crystal & space group & system & functional & typical nearest-neighbour V–V separation [Å] & typical shortest V–Si distance for each V atom [Å] & typical nearest-neighbour Si–Si separation [Å] \\
\hline
vanadium disilicide & P6222 & V lattice sites left vacant at random, 3.2 per 100 lattice sites, or 10% of the V sites & DFT-PBEsol & 3.07 & 2.47 & 2.46 \\